DFT results

compound  symmetry  theory  remark  lowest phonon frequency ω_min (imaginary shown as negative) [cm^-1]  highest phonon frequency ω_max [cm^-1]
Fe3Ni2  P4/mmm  DFT (r2SCAN)  has imaginary modes  -20  327